First-principles data

We ran LDA (VWN) on PbS2Sn (space group P4/mmm, tetragonal) (remark: doubtful: it includes the strain energy of another functional's geometry) and found that its mixing enthalpy with respect to Fm-3m PbS and Fm-3m SnS is 8.192 meV per atom.
When AlGa3O6 (space group Cm, monoclinic) is calculated with MACE-MPA-0 (machine-learned potential), the cell volume per atom is 10.7 Å^3/atom.